DFT results

O interstitial at the asymmetric Σ23 (5 1̄4 3)/(5̄ 1̄3 6) grain boundary in bcc Mo (40.5° misorientation), site at rank 82 of 86 in descending stability according to a machine-learned interatomic potential, solute atoms per area 0.66 nm⁻²; PBEsol + Landauer transport (remark: the same calculation in r2SCAN missed its lab check on pure metals' clean boundaries); solute contribution to the specific grain boundary resistance: 0.072 fΩ m²; AR: 0.964 fΩ m²; average electron reflection coefficient, incident from the (5 1̄4 3) grain: 55.0 %; average electron reflection coefficient, incident from the (5̄ 1̄3 6) grain: 54.5 %; area-normalised Landauer conductance, G/A: 0.5682 ×10¹⁵ S/m²
Ru-doped Σ5 (210)[001] symmetric tilt grain boundary in fcc Rh, substitutional (Rh replaced), solute loading 3.1 atoms per nm²; PBEsol + Landauer transport (remark: the same calculation in r2SCAN missed its lab check on pure metals' clean boundaries; may not be converged); solute contribution to the specific grain boundary resistance: 0.067 fΩ m²; AR: 0.385 fΩ m²; mean reflection coefficient for electrons: 47.4 %; area-normalised Landauer conductance, G/A: 1.232 ×10¹⁵ S/m²
hcp Ru (101̄1)[12̄10] symmetrical tilt grain boundary containing Ag, substitutional (Ru replaced), solute loading 1.52 atoms per nm²; LAK + Landauer transport (remark: the same calculation in r2SCAN missed its lab check on pure metals' clean boundaries; may not be converged); solute contribution to the specific grain boundary resistance: 0.139 fΩ m²; AR: 0.427 fΩ m²; mean reflection coefficient for electrons: 41.0 %; area-normalised Landauer conductance, G/A: 0.9602 ×10¹⁵ S/m²
interstitially dissolved N at the Σ3 (112)[11̄0] symmetric tilt grain boundary in CsCl-type RuAl, GB solute coverage = 4.59 atoms nm⁻²; PBEsol + Landauer transport (remark: the same calculation in r2SCAN missed its lab check on pure metals' clean boundaries); solute contribution to the specific grain boundary resistance: 1.26 fΩ m²; AR: 1.88 fΩ m²; mean reflection coefficient for electrons: 72.0 %; area-normalised Landauer conductance, G/A: 0.3829 ×10¹⁵ S/m²
Mo-doped Σ5 (210)[001] symmetric tilt grain boundary in fcc Ir, substitutional (Ir replaced), solute loading 6.05 atoms per nm²; PBEsol + SOC + Landauer transport (remark: the same calculation in r2SCAN missed its lab check on pure metals' clean boundaries; may not be converged); solute contribution to the specific grain boundary resistance: 0.513 fΩ m²; AR: 1.01 fΩ m²; mean reflection coefficient for electrons: 66.4 %; area-normalised Landauer conductance, G/A: 0.6576 ×10¹⁵ S/m²
W-doped Σ5 (310)[001] symmetric tilt grain boundary in fcc Cu, substitutional (Cu replaced), solute loading 4.95 atoms per nm²; LAK + Landauer transport (remark: the same calculation in r2SCAN missed its lab check on pure metals' clean boundaries; may not be converged); solute contribution to the specific grain boundary resistance: 0.841 fΩ m²; AR: 0.998 fΩ m²; mean reflection coefficient for electrons: 53.2 %; area-normalised Landauer conductance, G/A: 0.5336 ×10¹⁵ S/m²
Mg on the Ni site at the Σ3 (112)[11̄0] symmetric tilt grain boundary of CsCl-type NiAl, GB solute coverage = 2.49 atoms nm⁻²; LAK + Landauer transport (remark: the same calculation in r2SCAN missed its lab check on pure metals' clean boundaries; may not be converged); solute contribution to the specific grain boundary resistance: 0.071 fΩ m²; AR: 0.377 fΩ m²; mean reflection coefficient for electrons: 28.3 %; area-normalised Landauer conductance, G/A: 0.7496 ×10¹⁵ S/m²